Simulation summary

Gd₃RuO₇ [#63]
functional: DFT (PBEsol)
largest spin moment on one atom: 6.796 μB

MgSnPSb [#24], using the MgSnPAs cell parameters
functional: DFT (PBEsol)
remark: doubtful
mean electron mass: 0.17 electron masses

Al₂Te₃ (aluminium telluride) [#109]
functional: DFT (r2SCAN)
onset of strong absorption (10 per μm): 3.191 eV
reflectance at 589 nm: 22.35 %
refractive index at 589 nm: 2.793
extinction coefficient at 589 nm: 0.000
refractive index at 193 nm: 1.629
extinction coefficient at 193 nm: 2.264

NbV3Mo2Si2 [Pmm2]
functional: DFT (r2SCAN)
volume: 14.0 Å³ per atom

Pb₂CdSnTe₄ [#160]
functional: DFT (PBEsol)
remark: doubtful: the gap is so narrow that the bands may be crossed or inverted
calculated band gap: 0.11 eV

Cd2Nb2O7 [C2/m]
functional: DFT (r2SCAN)
remark: doubtful
hole mass (harmonic mean over directions): 1.914 m_e

Pd₃InSn₂ [#194]
functional: hybrid DFT (HSE06)
calculated band gap: 0.00 eV

Hf₄CN₂ [#1]
functional: HISS
calculated band gap: 0.00 eV